Simulation summary

Formula; System; Theory; Remark; Result
amorphous SiO2 with 2.1 OSiMe3 and 2.1 OH per nm²; "band of the antisymmetric Si-O stretch of OH bonded to Si (mixed with the motion of the slab's own bonds; one mode per cell), 1.5 nm² cell"; r2SCAN+rVV10; one small patch, and a learned potential made the glass; "average length of the stretching bonds 1.601 angstrom; bond-parallel Cartesian force constant k∥ between the two bonded atoms 30.4 eV/Å²; band composition (share of the assigned motion) 58 %"
H-capped (001) face of silicon with 2×1 periodicity; "band of the Ge-H stretch of GeH2 bonded to two Si (the lower in wavenumber of 2 such; one mode per cell) at the reacting site before the step H* + H* → H2(g) (with both atoms from the first of two neighbouring top atoms that aren't dimerised (SiH-H and GeH-H); each site atom also has an outer H), 2.4 nm² cell"; rev-vdW-DF2; -; average length of the stretching bonds 1.552 angstrom
β-Si3N4(0001) with 6.0 NH2/nm² and 6.0 NH/nm²; band of the N-H stretch of weakly hydrogen-bonded NH bonded to two Si (one mode per cell) at the reacting site before the step N-H* + Hf(NEtMe)4 → N-Hf(NEtMe)3* + HNEtMe, 1.5 nm² cell; rev-vdW-DF2; -; average length of the stretching bonds 1.032 angstrom